DFT results

Formula	Space group	Method	Average electron effective mass [m₀]
Ag3B5O9	P2_12_12_1, #19	r2SCAN	0.84
manganese(III) metaphosphate	P-1, #2	r2SCAN+U	5.10